DFT results

crystal & case & functional & remark & result \\
\hline
Zn on Hf's site near the interface of amorphous HfO2 on amorphous In3GaZn2O8 & 0.9 Å into the amorphous HfO2 from interface 2, at a site bonded to 8 O & HSE & one site in one model; the glass itself may hold the carrier; includes a wider rearrangement of the stack; involves a charge at which the stack's own anions bond to each other; not converged with the cell's size; this method missed its lab check & +2/0 trap level above the valence band edge of amorphous In$_3$GaZn$_2$O$_8$ 0.94 eV; depth of the (+2/0) defect level below the conduction band edge of amorphous In$_3$GaZn$_2$O$_8$ 1.33 eV; +2/0 trap level above the valence band edge of amorphous HfO$_2$ 0.89 eV; depth of the (+2/0) defect level below the conduction band edge of amorphous HfO$_2$ 4.66 eV \\
extra O atom at an interstitial site near the amorphous Al$_2$O$_3$/amorphous In$_3$GaZn$_2$O$_8$ interface & 2.8 Å into the amorphous In3GaZn2O8 from interface 1, bonded to 1 In + 1 O + 1 Zn at charge +2, bonded to 1 Al + 2 In + 1 Zn at charge -2 & HSE & one site in one model; the glass itself may hold the carrier; not converged with the cell's size; this method missed its lab check & +2/+1 trap level above the valence band edge of amorphous In$_3$GaZn$_2$O$_8$ 0.03 eV; depth of the (+2/+1) defect level below the conduction band edge of amorphous In$_3$GaZn$_2$O$_8$ 2.23 eV; +2/+1 trap level above the valence band edge of amorphous Al$_2$O$_3$ -0.13 eV; depth of the (+2/+1) defect level below the conduction band edge of amorphous Al$_2$O$_3$ 5.56 eV; +1/0 trap level above the valence band edge of amorphous In$_3$GaZn$_2$O$_8$ 1.35 eV; depth of the (+1/0) defect level below the conduction band edge of amorphous In$_3$GaZn$_2$O$_8$ 0.92 eV \\